Computed values

Compound  Space group  Case  Method  Remark  Result
D022 Pd3In  -  Lu dopant on a Pd site (site 1 of 2), x_Lu = 4.17%  PBEsol  -  DOS within ~0.4 eV of E_F 0.431 states/eV per atom
Al5 Nb3  P4/mmm, No. 123  Ge dopant on an Al site (next to 6 Al and 6 Nb), 1 out of 20  r2SCAN  -  DOS within ~0.4 eV of E_F 0.416 states/eV per atom
Rh1 Si3 U2  P6/mmm, No. 191  neutral Rh-on-U antisite defect (next to 12 Si), 36-site supercell  PBEsol  -  DOS within ~0.4 eV of E_F 1.483 states/eV per atom; degree of spin polarisation around E_F 27.35 %; net spin magnetization integrated over the cell 12.14 μ_B; largest local spin magnetic moment μ_spin 1.525 μ_B
Co2ZrSi2  I4/mmm  Mg substituting for Co, 1 in 10  HSE06  -  DOS within ~0.4 eV of E_F 0.326 states/eV per atom
ordered Ta0.5Nb0.5Mo3  P4/mmm, No. 123  Cr dopant on a Nb site, 1 out of 4  r2SCAN  -  DOS within ~0.4 eV of E_F 0.485 states/eV per atom
Ta2W3S9Se  R3m  neutral S vacancy (site 7 of 9), 45-atom cell  r2SCAN  -  DOS within ~0.4 eV of E_F 0.233 states/eV per atom
Au1 Ca2 Pd3  R-3m, No. 166  -  HSEsol  -  DOS within ~0.4 eV of E_F 0.313 states/eV per atom
La2TiIr3Si4  C222  -  r2SCAN+SOC  -  DOS within ~0.4 eV of E_F 0.593 states/eV per atom
Al2 C3 Hf1 Ti4  R-3m, No. 166  neutral Al-on-C antisite defect (next to 6 Ti), 40-site supercell  r2SCAN  -  DOS within ~0.4 eV of E_F 0.360 states/eV per atom
Al4 La1 Pd2 Ru1  R-3m, No. 166  neutral Al interstitial, 32-site supercell  optB88-vdW  -  DOS within ~0.4 eV of E_F 0.426 states/eV per atom
LaPtGe3  P2/m  -  LAK  -  DOS within ~0.4 eV of E_F 0.294 states/eV per atom
C1 Hf2 Ru6  Fm-3m, No. 225  neutral Hf-site vacancy, 36-site supercell  r2SCAN  -  DOS within ~0.4 eV of E_F 1.006 states/eV per atom
Fe4 Mg1 Ti1  F-43m, No. 216  Ag dopant on a Mg site, 1 out of 4  WC  doubtful  DOS within ~0.4 eV of E_F 0.938 states/eV per atom; degree of spin polarisation around E_F -17.78 %; net spin magnetization integrated over the cell 26.84 μ_B; largest local spin magnetic moment μ_spin 2.013 μ_B
C1 Ge1 Si8  Imm2, No. 44  neutral Ge interstitial, 50-site supercell  HSE06  -  DOS within ~0.4 eV of E_F 0.007 states/eV per atom
Ca2 Ir1 Rh3  R-3m, No. 166  Pt dopant on an Ir site, 1 out of 4  mBEEF  -  DOS within ~0.4 eV of E_F 0.929 states/eV per atom
Al1 Au2 Mg1 Zn1  P3m1, No. 156  neutral Al-on-Mg antisite defect, 30-site supercell  r2SCAN  -  DOS within ~0.4 eV of E_F 0.239 states/eV per atom
C2 Hf3 N2 Ti1  C2/m, No. 12  neutral Hf-site vacancy (site 4 of 4), 48-site supercell  r2SCAN  -  DOS within ~0.4 eV of E_F 0.244 states/eV per atom
Pt2CuAl3  P-4m2  Cd substituting for Al (next to 4 Pt), 1 in 12  PBEsol  -  DOS within ~0.4 eV of E_F 0.387 states/eV per atom
Fe3O4  Cmcm  P substituting for O (site 2 of 3), 1 in 24  HSE06  doubtful: the cell isn't fully relaxed  DOS within ~0.4 eV of E_F 0.003 states/eV per atom; net spin magnetization integrated over the cell 7 μ_B; largest local spin magnetic moment μ_spin 4.119 μ_B
Au1 Ni4 Zn3  Pmma, No. 51  neutral Au-on-Zn antisite defect (site 2 of 3), 32-site supercell  r2SCAN  -  DOS within ~0.4 eV of E_F 0.605 states/eV per atom
Mo3 Si2 V3  R32, No. 155  -  HSE06  -  DOS within ~0.4 eV of E_F 0.319 states/eV per atom
delta-WN  P-6m2, No. 187  Zn dopant on a W site, 1 out of 18  HSE06  -  DOS within ~0.4 eV of E_F 0.359 states/eV per atom
Cu1 Ir2 O6  P4_2/mnm, No. 136  S dopant on an O site (site 1 of 2), 1 out of 24  r2SCAN  -  DOS within ~0.4 eV of E_F 0.646 states/eV per atom
NpH3  P-3m1  -  LDA  -  DOS within ~0.4 eV of E_F 1.278 states/eV per atom; largest local spin magnetic moment μ_spin 2.724 μ_B